First-principles data

* Ag2CaSiS4 (Pmn21), biaxial ε_∥ = -1.5%, (001) plane: DFT-HSE06 theoretical direct band gap 3.230 eV, optical transition energy (median) 7.178 eV
* Al7AsSb6 (I-4m2): DFT-PBEsol Voigt–Reuss–Hill shear modulus 30.01 GPa, aggregate Young's modulus Y (VRH) 76.36 GPa, elastic constant C11 101.7 GPa, elastic constant C12 24.37 GPa, elastic constant C13 42.00 GPa